crystal  space group  system  method  remark  result
gas-phase reaction of Rh(CH$_{2}$CHCH$_{2}$)(CO) with SiH$_{2}$Cl$_{2}$ giving the oxidative-addition product RhH(CH$_{2}$CHCH$_{2}$)(SiHCl$_{2}$)(CO)  -  -  ωB97X-D3(BJ)  -  Hirshfeld charge on the Rh in the first reactant 0.19 e; Si-H distance (reacting bond in the second reactant) 1.47 Å; Si-H Mayer bond order (reacting bond in the second reactant) 0.94; Hirshfeld charge on the Si in the second reactant 0.35 e
amorphous In-Zn-O with In:Zn = 1:3  -  O atom (bonded to 2 In and 2 Zn; 3.41 Å from the defect) at an O vacancy holding two H (charge +2; as one H on metal and a hydroxyl; the missing O was bonded to 2 In and 2 Zn; nearest metals Zn at 1.8 Å, Zn at 2.3 Å, In at 2.5 Å, In at 2.6 Å and Zn at 2.8 Å)  DFT (r2SCAN)  such values missed their lab check; a learned potential made the glass  quadrupole coupling C_Q of ¹⁷O 2.08 MHz; field-gradient asymmetry η 0.44
amorphous SiBCN network in which 8% of the atoms are hydrogen (simulation cell Si$_{28}$B$_{24}$N$_{54}$C$_{8}$H$_{10}$)  -  reaction B-N + H2 → B-H + H-N of one molecule with one B-N bond, at one 1.55 Å bond picked for a low transition state, with the attacked B bonded to 3 N, and the leaving N to 2 B and 1 Si at angles of 105° and 118° to the bond, with the molecule beside it, before it reacts  r2SCAN+rVV10  the glass is a bond-switching model  Bader charge of the attacked B 2.26 e; Bader charge of the leaving N -2.28 e; Bader charge of the molecule's attacking H 0.00 e; Bader charge of the transferred H -0.01 e
zinc-blende gallium monophosphide  F-43m, No. 216  W$_{\mathrm{Ga}}$, N↑ − N↓ equivalent to 1 μB at q = 0 and 0 μB at q = -1  r2SCAN + one-dimensional multiphonon theory with HSE06 coupling  other routes probably dominate; such values missed their lab check badly, and real capture can be far faster  direct multiphonon capture cross-section at 300 K (electron capture at charge 0) 8.6e-24 cm²
an isolated pair of neutral P and Cl atoms  -  lowest electronic state found, relative to the separate atoms  scalar-relativistic LDA  not checked against measurements  interaction energy (0.45 Å apart) 864.3 eV; interaction energy (0.5 Å apart) 640.1 eV; interaction energy (0.6 Å apart) 376.4 eV; interaction energy (0.7 Å apart) 239.0 eV; interaction energy (0.8 Å apart) 160.5 eV; interaction energy (0.9 Å apart) 108.0 eV
cubic diamond (carbon)  -  O$_{\mathrm{C}}$–Sn$_{\mathrm{C}}$ center, charge 0, atom: C with 3 C at 1.49 to 1.56 Å and 1 Sn at 2.24 Å, 2.2 Å from the defect  HSE06 ΔSCF on r2SCAN geometries  such values missed their lab check  core-level C 1s binding-energy shift (relative to the perfect crystal) -2.46 eV
OH-terminated SiO$_{2}$(101) (α-cristobalite, single silanols, 4.9 OH nm⁻²)  -  etch step (*O)3Ti(OH) + HF(g) + H2O(g) → (*O)3TiF + H2O(g) + H2O(g) (HF replacing OH, with H2O as the proton's relay; Ti in place of the reacting Si atom), 1.63 nm² slab model  HSE06-D3(BJ)//r2SCAN+rVV10 with a CCSD(T) cluster correction  not checked against measurements  reaction energy (from the separated reactants to the separated products) -0.36 eV; reaction energy (from the separated reactants to the adsorbed products, before desorption) -1.67 eV; desorption energy of both gaseous products 1.30 eV
β-Si3N4(0001) with 6.0 NH2 and 6.0 NH per nm², then modified (added HCl: 0.7 per nm²)  -  recoil ejection of Cl from the surface, kick along the outward normal to the Cl atom, which has no covalent bonds to the surface and is outermost, 1.50 nm² cell at 0 K, one trajectory after a recoil of 5.736 eV  r2SCAN molecular dynamics  -  rise of the Cl (at 10.3 fs) 0.57 Å; rise of the Cl (at 19.3 fs) 1.06 Å; rise of the Cl (at 28.3 fs) 1.52 Å; rise of the Cl (at 38.8 fs) 2.04 Å; rise of the Cl (at 49.3 fs) 2.53 Å